Relaxed structures from a DFT study of OH adsorbed on hydroxylated monoclinic ZrO2(001), with 7.5 bridging OH per nm²

They can include metastable forms and reference structures, such as a clean host or a free molecule. Learned potentials proposed many of the starting structures, and made any amorphous part.

A slab (H17O73Zr32, net moment 1 μB), relaxed in r2SCAN+rVV10 with the first 36 atoms held:
122
Lattice="10.2553 0 0 0 10.4642 0 0 0 29" pbc="T T F"
H 3.344 1.965 5.001
H 8.471 1.965 5.001
H 3.344 7.197 5
H 8.47 7.197 5.002
O 3.894 1.322 5.456
O 9.021 1.323 5.457
O 3.893 6.554 5.456
O 9.021 6.554 5.457
H 0.603 0.282 5.557
H 5.73 0.278 5.562
H 0.602 5.511 5.561
H 5.73 5.51 5.561
O 4.349 3.903 5.783
O 9.478 3.904 5.783
O 4.349 9.136 5.783
O 9.477 9.136 5.783
O 1.222 0.825 6.076
O 6.349 0.824 6.078
O 1.222 6.057 6.077
O 6.349 6.056 6.077
Zr 3.026 5.014 6.702
Zr 8.153 5.014 6.702
Zr 3.026 10.246 6.702
Zr 8.154 10.246 6.702
Zr 5.121 2.435 6.93
Zr 10.249 2.435 6.93
Zr 5.122 7.667 6.93
Zr 10.249 7.667 6.93
O 1.74 3.493 7.247
O 6.868 3.492 7.246
O 1.74 8.725 7.247
O 6.868 8.724 7.247
O 3.649 1.244 8.036
O 8.777 1.244 8.037
O 3.649 6.476 8.036
O 8.777 6.476 8.037
O 4.069 3.923 8.335
O 9.195 3.924 8.338
O 4.066 9.156 8.343
O 9.199 9.157 8.341
O 0.865 1.633 8.843
O 5.988 1.636 8.842
O 0.862 6.868 8.84
O 5.992 6.869 8.839
Zr 2.498 2.8 9.241
Zr 7.623 2.798 9.237
Zr 2.491 8.036 9.244
Zr 7.625 8.031 9.241
Zr 4.757 0.224 9.678
Zr 9.895 0.221 9.681
Zr 4.76 5.456 9.672
Zr 9.881 5.458 9.673
O 1.303 4.276 9.993
O 6.437 4.279 9.991
O 1.312 9.509 10.014
O 6.438 9.511 9.993
O 3.184 1.336 10.643
O 8.32 1.336 10.629
O 3.184 6.57 10.627
O 8.314 6.57 10.626
O 3.657 3.878 10.908
O 8.78 3.878 10.92
O 3.658 9.115 10.938
O 8.79 9.111 10.926
O 0.411 0.935 11.572
O 5.537 0.933 11.554
O 0.409 6.174 11.551
O 5.528 6.165 11.556
Zr 2.098 5.008 11.856
Zr 7.21 4.991 11.875
Zr 2.103 10.227 11.909
Zr 7.215 10.214 11.876
Zr 4.347 2.414 12.314
Zr 9.453 2.413 12.302
Zr 4.343 7.658 12.322
Zr 9.484 7.656 12.316
O 0.843 3.586 12.692
O 5.986 3.571 12.692
O 0.887 8.792 12.706
O 6.009 8.776 12.683
O 7.886 1.286 13.221
O 2.767 6.531 13.224
O 7.905 6.519 13.218
O 2.759 1.308 13.271
O 3.194 3.996 13.465
O 8.329 3.967 13.507
O 3.236 9.216 13.546
O 8.342 9.201 13.506
O 5.083 1.751 14.28
O 10.196 1.756 14.31
O 5.089 6.96 14.314
O 10.219 6.981 14.32
Zr 1.666 2.841 14.556
Zr 6.844 2.776 14.624
Zr 1.736 8.005 14.621
Zr 6.849 7.997 14.602
Zr 8.92 0.208 14.86
Zr 3.825 0.257 14.942
Zr 3.818 5.421 14.851
Zr 8.933 5.449 14.854
O 5.645 4.418 15.437
O 0.521 4.455 15.436
O 0.47 9.611 15.431
O 5.629 9.608 15.389
O 2.189 1.222 15.785
O 7.618 1.334 15.789
O 2.483 6.504 15.79
O 7.61 6.55 15.788
H 6.261 4.977 15.945
H 1.151 5.055 15.884
H 1.076 10.189 15.935
O 2.995 3.766 15.999
H 6.183 10.117 16.005
O 8.096 3.9 16.087
O 2.922 9.106 16.12
O 8.052 9.128 16.093
H 3.526 3.106 16.476
H 8.605 8.482 16.54
H 8.621 3.249 16.559
H 3.479 8.458 16.559
O 4.115 1.263 16.849
H 3.643 0.846 17.581

A slab (H17O73Zr32, net moment 1 μB), relaxed in r2SCAN+rVV10 with the first 36 atoms held:
122
Lattice="10.2553 0 0 0 10.4642 0 0 0 29" pbc="T T F"
H 3.344 1.965 5.001
H 8.471 1.965 5.001
H 3.344 7.197 5
H 8.47 7.197 5.002
O 3.894 1.322 5.456
O 9.021 1.323 5.457
O 3.893 6.554 5.456
O 9.021 6.554 5.457
H 0.603 0.282 5.557
H 5.73 0.278 5.562
H 0.602 5.511 5.561
H 5.73 5.51 5.561
O 4.349 3.903 5.783
O 9.478 3.904 5.783
O 4.349 9.136 5.783
O 9.477 9.136 5.783
O 1.222 0.825 6.076
O 6.349 0.824 6.078
O 1.222 6.057 6.077
O 6.349 6.056 6.077
Zr 3.026 5.014 6.702
Zr 8.153 5.014 6.702
Zr 3.026 10.246 6.702
Zr 8.154 10.246 6.702
Zr 5.121 2.435 6.93
Zr 10.249 2.435 6.93
Zr 5.122 7.667 6.93
Zr 10.249 7.667 6.93
O 1.74 3.493 7.247
O 6.868 3.492 7.246
O 1.74 8.725 7.247
O 6.868 8.724 7.247
O 3.649 1.244 8.036
O 8.777 1.244 8.037
O 3.649 6.476 8.036
O 8.777 6.476 8.037
O 4.071 3.925 8.34
O 9.193 3.924 8.343
O 4.068 9.156 8.337
O 9.197 9.155 8.334
O 0.864 1.637 8.839
O 5.989 1.637 8.841
O 0.861 6.868 8.842
O 5.992 6.866 8.844
Zr 2.497 2.8 9.239
Zr 7.619 2.803 9.244
Zr 2.496 8.03 9.236
Zr 7.627 8.032 9.241
Zr 4.754 0.225 9.672
Zr 9.888 0.224 9.671
Zr 4.767 5.453 9.68
Zr 9.885 5.455 9.678
O 1.31 4.279 9.992
O 6.441 4.278 10.013
O 1.31 9.512 9.99
O 6.433 9.509 9.992
O 3.187 1.337 10.626
O 8.311 1.338 10.627
O 3.192 6.568 10.628
O 8.312 6.568 10.643
O 3.662 3.878 10.925
O 8.787 3.882 10.937
O 3.653 9.11 10.919
O 8.785 9.109 10.908
O 0.399 0.93 11.558
O 5.536 0.94 11.552
O 0.408 6.162 11.555
O 5.538 6.165 11.573
Zr 2.088 4.982 11.875
Zr 7.231 4.995 11.908
Zr 2.083 10.222 11.874
Zr 7.226 10.24 11.855
Zr 4.356 2.422 12.314
Zr 9.472 2.425 12.321
Zr 4.326 7.644 12.3
Zr 9.474 7.646 12.313
O 0.883 3.541 12.68
O 6.015 3.557 12.703
O 0.861 8.799 12.689
O 5.973 8.815 12.69
O 2.777 1.286 13.216
O 7.894 1.3 13.223
O 2.759 6.518 13.22
O 7.887 6.54 13.271
O 3.214 3.969 13.504
O 8.363 3.985 13.543
O 3.202 9.2 13.505
O 8.323 9.23 13.463
O 5.089 1.749 14.318
O 10.214 1.729 14.315
O 5.067 6.989 14.311
O 10.21 6.984 14.282
Zr 1.722 2.762 14.601
Zr 6.863 2.77 14.617
Zr 1.717 8.007 14.622
Zr 6.793 8.073 14.555
Zr 3.806 0.215 14.852
Zr 8.946 0.187 14.851
Zr 3.792 5.439 14.859
Zr 8.954 5.487 14.942
O 0.505 4.377 15.384
O 5.601 4.38 15.426
O 0.522 9.654 15.432
O 5.653 9.692 15.43
O 2.479 1.312 15.786
O 7.603 1.265 15.788
O 7.312 6.451 15.784
O 2.488 6.562 15.788
H 6.209 4.96 15.924
H 1.139 10.225 15.926
H 6.284 10.303 15.864
H 1.059 4.891 15.995
O 8.127 8.995 15.997
O 2.928 3.892 16.09
O 8.052 3.869 16.115
O 2.974 9.127 16.083
H 3.483 3.247 16.536
H 8.653 8.334 16.478
H 8.602 3.221 16.564
H 3.494 8.476 16.559
O 9.238 6.487 16.851
H 8.765 6.066 17.58

A slab (H17O73Zr32, net moment 1 μB), relaxed in r2SCAN+rVV10 with the first 36 atoms held:
122
Lattice="10.2553 0 0 0 10.4642 0 0 0 29" pbc="T T F"
H 3.344 1.965 5.001
H 8.471 1.965 5.001
H 3.344 7.197 5
H 8.47 7.197 5.002
O 3.894 1.322 5.456
O 9.021 1.323 5.457
O 3.893 6.554 5.456
O 9.021 6.554 5.457
H 0.603 0.282 5.557
H 5.73 0.278 5.562
H 0.602 5.511 5.561
H 5.73 5.51 5.561
O 4.349 3.903 5.783
O 9.478 3.904 5.783
O 4.349 9.136 5.783
O 9.477 9.136 5.783
O 1.222 0.825 6.076
O 6.349 0.824 6.078
O 1.222 6.057 6.077
O 6.349 6.056 6.077
Zr 3.026 5.014 6.702
Zr 8.153 5.014 6.702
Zr 3.026 10.246 6.702
Zr 8.154 10.246 6.702
Zr 5.121 2.435 6.93
Zr 10.249 2.435 6.93
Zr 5.122 7.667 6.93
Zr 10.249 7.667 6.93
O 1.74 3.493 7.247
O 6.868 3.492 7.246
O 1.74 8.725 7.247
O 6.868 8.724 7.247
O 3.649 1.244 8.036
O 8.777 1.244 8.037
O 3.649 6.476 8.036
O 8.777 6.476 8.037
O 4.066 3.924 8.343
O 9.198 3.925 8.34
O 4.07 9.155 8.334
O 9.196 9.156 8.337
O 0.862 1.637 8.84
O 5.991 1.637 8.84
O 0.865 6.866 8.844
O 5.989 6.868 8.842
Zr 2.491 2.804 9.243
Zr 7.625 2.799 9.24
Zr 2.499 8.032 9.24
Zr 7.624 8.03 9.237
Zr 4.76 0.224 9.671
Zr 9.882 0.225 9.672
Zr 4.757 5.455 9.678
Zr 9.895 5.453 9.68
O 1.314 4.278 10.013
O 6.438 4.28 9.992
O 1.305 9.509 9.992
O 6.437 9.512 9.99
O 3.184 1.338 10.627
O 8.315 1.337 10.626
O 3.184 6.568 10.643
O 8.32 6.568 10.628
O 3.659 3.883 10.936
O 8.79 3.879 10.925
O 3.657 9.109 10.907
O 8.78 9.11 10.919
O 0.408 0.941 11.551
O 5.527 0.931 11.557
O 0.41 6.165 11.573
O 5.536 6.163 11.554
Zr 2.104 4.995 11.908
Zr 7.216 4.983 11.875
Zr 2.099 10.241 11.855
Zr 7.211 10.222 11.874
Zr 4.344 2.426 12.321
Zr 9.484 2.423 12.314
Zr 4.346 7.646 12.313
Zr 9.454 7.645 12.3
O 6.01 3.542 12.682
O 0.888 3.557 12.703
O 0.846 8.816 12.69
O 5.987 8.801 12.69
O 2.768 1.3 13.223
O 7.905 1.287 13.217
O 7.887 6.518 13.219
O 2.759 6.541 13.27
O 3.235 3.985 13.543
O 8.342 3.969 13.505
O 3.196 9.23 13.463
O 8.329 9.2 13.504
O 5.088 1.728 14.315
O 10.217 1.75 14.319
O 5.084 6.982 14.279
O 10.196 6.99 14.311
Zr 1.736 2.771 14.618
Zr 6.85 2.763 14.603
Zr 6.846 8.007 14.621
Zr 1.665 8.074 14.555
Zr 3.818 0.187 14.851
Zr 8.934 0.215 14.852
Zr 8.92 5.44 14.859
Zr 3.827 5.488 14.941
O 0.473 4.381 15.424
O 5.631 4.375 15.39
O 0.527 9.693 15.429
O 5.648 9.65 15.433
O 2.475 1.265 15.787
O 7.61 1.314 15.787
O 2.186 6.45 15.783
O 7.614 6.562 15.788
H 1.081 4.965 15.92
H 6.264 10.214 15.936
H 1.157 10.305 15.863
H 6.185 4.888 16.002
O 3 8.993 15.997
O 2.925 3.869 16.115
O 8.058 3.892 16.09
O 8.101 9.128 16.083
H 8.616 3.248 16.534
H 3.528 8.332 16.474
H 3.482 3.225 16.56
H 8.619 8.478 16.565
O 4.117 6.493 16.845
H 3.647 6.076 17.578

A slab (H17O73Zr32, net moment 1 μB), relaxed in r2SCAN+rVV10 with the first 36 atoms held:
122
Lattice="10.2553 0 0 0 10.4642 0 0 0 29" pbc="T T F"
H 3.344 1.965 5.001
H 8.471 1.965 5.001
H 3.344 7.197 5
H 8.47 7.197 5.002
O 3.894 1.322 5.456
O 9.021 1.323 5.457
O 3.893 6.554 5.456
O 9.021 6.554 5.457
H 0.603 0.282 5.557
H 5.73 0.278 5.562
H 0.602 5.511 5.561
H 5.73 5.51 5.561
O 4.349 3.903 5.783
O 9.478 3.904 5.783
O 4.349 9.136 5.783
O 9.477 9.136 5.783
O 1.222 0.825 6.076
O 6.349 0.824 6.078
O 1.222 6.057 6.077
O 6.349 6.056 6.077
Zr 3.026 5.014 6.702
Zr 8.153 5.014 6.702
Zr 3.026 10.246 6.702
Zr 8.154 10.246 6.702
Zr 5.121 2.435 6.93
Zr 10.249 2.435 6.93
Zr 5.122 7.667 6.93
Zr 10.249 7.667 6.93
O 1.74 3.493 7.247
O 6.868 3.492 7.246
O 1.74 8.725 7.247
O 6.868 8.724 7.247
O 3.649 1.244 8.036
O 8.777 1.244 8.037
O 3.649 6.476 8.036
O 8.777 6.476 8.037
O 4.068 3.924 8.337
O 9.197 3.923 8.334
O 4.072 9.156 8.34
O 9.193 9.156 8.343
O 0.861 1.635 8.841
O 5.992 1.634 8.844
O 0.864 6.869 8.839
O 5.989 6.869 8.84
Zr 2.496 2.798 9.236
Zr 7.626 2.8 9.24
Zr 2.497 8.031 9.24
Zr 7.619 8.036 9.244
Zr 4.767 0.221 9.68
Zr 9.885 0.223 9.678
Zr 4.754 5.457 9.672
Zr 9.888 5.456 9.671
O 1.309 4.279 9.99
O 6.432 4.277 9.992
O 1.31 9.511 9.992
O 6.441 9.51 10.013
O 3.192 1.335 10.628
O 8.312 1.336 10.643
O 3.187 6.569 10.626
O 8.311 6.57 10.627
O 3.652 3.878 10.919
O 8.785 3.877 10.908
O 3.662 9.111 10.925
O 8.786 9.115 10.937
O 0.409 0.931 11.554
O 5.538 0.934 11.572
O 0.4 6.164 11.557
O 5.536 6.173 11.551
Zr 2.083 4.991 11.874
Zr 7.226 5.008 11.855
Zr 2.088 10.214 11.875
Zr 7.231 10.227 11.908
Zr 4.326 2.412 12.3
Zr 9.475 2.414 12.313
Zr 4.356 7.656 12.315
Zr 9.471 7.657 12.321
O 0.86 3.57 12.69
O 5.973 3.584 12.69
O 0.882 8.775 12.681
O 6.015 8.79 12.704
O 2.759 1.285 13.22
O 2.777 6.519 13.217
O 7.894 6.532 13.223
O 7.887 1.309 13.27
O 3.202 3.967 13.505
O 8.323 3.998 13.463
O 3.214 9.201 13.505
O 8.363 9.217 13.544
O 5.069 1.755 14.31
O 10.211 1.751 14.28
O 5.09 6.981 14.319
O 10.215 6.96 14.315
Zr 1.718 2.776 14.622
Zr 6.792 2.841 14.554
Zr 1.721 7.995 14.602
Zr 6.863 8.003 14.619
Zr 3.793 0.207 14.859
Zr 8.954 0.257 14.94
Zr 3.806 5.448 14.852
Zr 8.946 5.419 14.851
O 0.519 4.418 15.435
O 5.652 4.458 15.431
O 0.503 9.608 15.385
O 5.599 9.611 15.428
O 7.312 1.219 15.783
O 2.49 1.333 15.788
O 2.482 6.548 15.787
O 7.605 6.499 15.789
H 1.136 4.981 15.938
H 6.282 5.066 15.87
H 6.207 10.193 15.925
O 8.125 3.762 15.997
H 1.057 10.118 16
O 2.972 3.898 16.084
O 2.926 9.126 16.091
O 8.052 9.102 16.116
H 8.652 3.101 16.477
H 3.478 8.481 16.541
H 3.491 3.246 16.56
H 8.609 8.456 16.558
O 9.239 1.258 16.848
H 8.765 0.838 17.576
